Computed values

PET-OMAD-S (machine-learned potential) predicts that AgCuGa (space group R3m) has an average volume per atom of 14.6 Å³/atom.

MACE-MPA-0 (machine-learned potential) gives BaPbSn$_{2}$S$_{4}$ (space group C2/m) (+1.5% (010) biaxial strain, out-of-plane dimension fixed) an E$_{strain}$ of 2.838 meV per atom and a mean biaxial stress (tension positive) of 1.024 GPa.